At the scalar-relativistic Hartree-Fock level, the isolated neutral Mg–Se diatomic system (lowest state found, referenced to the free atoms) (remark: not checked against measurements) shows a pair potential V(r) at r = 0.2 Å of 7828.3 eV, a pair potential V(r) at r = 0.25 Å of 4922.8 eV, a pair potential V(r) at r = 0.3 Å of 3225.9 eV, a pair potential V(r) at r = 0.35 Å of 2187.2 eV, a pair potential V(r) at r = 0.4 Å of 1534.9 eV and a pair potential V(r) at r = 0.45 Å of 1115.1 eV. At the r²SCAN level, substitutional N at the O site in low-density amorphous InGaZnO4 (ρ = 5.24 g/cm³) (charge -1, as a nitride ion, with N bonded to Ga at 1.79 Å, Ga at 1.84 Å, Zn at 1.88 Å) (remark: a learned potential made the glass) shows a highest defect-mode frequency in the harmonic, fixed-host approximation of 859 cm^-1 and a Bader charge on that N atom of -1.58 e. At the ωB97X-D3(BJ) level, gaseous CoCp(C2H4)2⁺ (doublet, cation of: (cyclopentadienyl)bis(ethylene)cobalt) shows a zero-point vibrational energy of 5.311 eV. At the DD-PBE0 level, V_O in amorphous In-Zn-O (In:Zn = 5:1 at. ratio) (electron chemical potential at the CBM, ½O2 as the reservoir) (remark: a learned potential made the glass; not checked against measurements) shows a standard deviation over samples of the lowest formation energy among all sites, charge +2 of 0.16 eV and a standard deviation over samples of the lowest formation energy among all sites, charge 0 of 0.28 eV. According to optB88-vdW//rev-vdW-DF2, the NiSi(111) surface reaction SiHN(C(CH3)(NCH(CH3)2))(CH(CH3)2) → SiN(C(CH3)(NCH(CH3)2))(CH(CH3)2) + H (Ni/Si termination, all species adsorbed) (remark: not checked against measurements; the surface itself rearranges) has a reaction energy with each species adsorbed separately of -0.74 eV. According to LC-ωPBE-D3(BJ)/SMD//B3LYP-D4, Ge–Ge bond cleavage in GeH(GeH3)(SiH3)-GeH3 (SiGe cluster model) by H2O in aqueous solution (direct mechanism in pure water, no adduct, 3 extra explicit H2O) (remark: this method missed its lab check; the change with temperature is unreliable; a lower path may exist; ωB97M-V's barriers for Ge and SiGe are far above those from measured etch rates) has a common logarithm of the transition-state theory (TST) rate per bond per second in pure water at 80 °C of -16.1 and a common logarithm of the transition-state theory (TST) rate per bond per second in pure water at 160 °C of -11.9. According to LAK + Boltzmann transport with a constant mean free path, C15 CaPd2 (r2SCAN-relaxed structure) (remark: the same calculation in r2SCAN missed its lab check) has an ordinary low-field Hall coefficient RH at 295 K (negative for electrons) of -2.96 ×10⁻¹⁰ m³/C. At the LAK on r²SCAN geometries level, an O atom (bonded to 1 Ga and 2 Zn; 3.39 Å from the defect) at interstitial H (charge -1; as H on metal; nearest metals Ga at 1.6 Å, Zn at 2.0 Å, Zn at 2.8 Å, Zn at 2.9 Å and Zn at 3.1 Å) in amorphous Ga-Zn-O with Ga:Zn = 1:5 (remark: such values missed their lab check; a learned potential made the glass; usually not the lowest form at this charge; includes a lasting rearrangement of the glass) shows a C_Q (e²qQ/h) of ¹⁷O of 4.51 MHz. According to r²SCAN+rVV10, the perovskite phase of SrTiO3 ((110) film at -3% biaxial strain, space group Imm2) (remark: not checked against measurements) has a strain energy relative to the unstrained cell of 122.1 meV per formula unit and an average in-plane normal stress (positive in tension) of -11.9 GPa. At the r²SCAN-D4//ωB97X-D3(BJ) level, the reaction NiPr2(g) → (CH3)2CHNC(CH3)2(g) + H(g) (parent molecule: diisopropylaminyl radical) (remark: not checked against measurements) shows a bond dissociation energy at 0 K of 1.35 eV. At the rev-vdW-DF2 level, an overlayer of NH on Si-terminated TaSi2(10-12) (slab cell with a surface area of 1.53 nm²) (remark: not checked against measurements; the surface itself rearranges; lies above a mixture of thinner and denser layers in rev-vdW-DF2) shows an E_f per adsorbate at 7.9 nm⁻² (average, referenced to NH3(g) and H2(g)) of -0.68 eV. At the scalar-relativistic MP2 level, the isolated neutral V–Pb diatomic system (lowest state found, referenced to the free atoms) (remark: not checked against measurements; lacks spin-orbit coupling, which matters here; less sure, as one determinant describes the pair poorly) shows a pair potential V(r) at r = 1.6 Å of 16.79 eV. According to transition-state theory on rev-vdW-DF2//r²SCAN+rVV10, the reaction O-H* + MoOF4 → O-MoOF3* + HF on TiN(111) terminated by a full O overlayer where the next N plane would sit, with one H per three O (0.93 nm² supercell, gas pressure 10 Pa) (remark: this method missed its lab check on sticking probabilities; with estimated vibrations) has a log10 of the reverse rate constant in s⁻¹ at 250 °C of 12.8 and a log10 of the reactive uptake coefficient at 250 °C of 0.0. According to rev-vdW-DF2, the band of the torsion of OH bonded to Hf (mixed with the bend of OH bonded to Hf; the higher in wavenumber of 2 such; one mode per cell) at the reacting site after the step O-H* + HfI4 → O-HfI3* + HI on hydroxyl-terminated monoclinic HfO2(-111) with 2.3 terminal and 2.3 bridged OH per nm² (1.3 nm² per periodic cell) (remark: such values missed their lab check in r2SCAN+rVV10; the product may have lower forms) has a harmonic vibrational frequency of 535 cm^-1. At the HSE06 on r²SCAN geometries level, an H atom (neighbours Ga at 1.68 Å (which has 4 O), Ga at 1.70 Å (4 O); nearest O at 2.47 and 2.52 Å) at an O vacancy holding one H (charge 0; as H on metal; the missing O was bonded to 1 In and 2 Ga; nearest metals Ga at 1.6 Å, Ga at 1.7 Å, In at 2.9 Å, Ga at 3.1 Å and Ga at 3.2 Å) in amorphous In-Ga-O with In:Ga = 1:2 (remark: not checked against measurements; a learned potential made the glass; this form is never the stable one in HSE06) shows an A_iso(¹H) of 7.1 MHz, a weakest principal hyperfine coupling to the hydrogen-1 nucleus of 6.4 MHz, a principal hyperfine parameter Aii of ¹H (second largest in magnitude) of 6.5 MHz and an A_max(¹H) (hyperfine principal value of largest magnitude) of 8.6 MHz. At the transition-state theory on r²SCAN+rVV10 level, H2O adsorbed on a full inhibitor layer of (dimethylamino)trimethylsilane (bound by SiMe3(NMe2) → SiC5H14N* + ½ H2; 2.0 per nm²) on clean tungsten (110) surface (1.48 nm² supercell, gas pressure 10 Pa) (remark: this method missed its lab check on layers' densities and losses) shows a log10 θeq of the intact molecule at 250 °C, neglecting reactions of -8.4.